First-principles data

1. Ge₇S₃Se₄ [Cm, #8], neutral Se-on-S antisite (site 1 of 3), supercell size: 42 atoms, reference: pure elements: r²SCAN (remark: doubtful: it includes the strain energy of another functional's geometry) defect formation energy 0.09 eV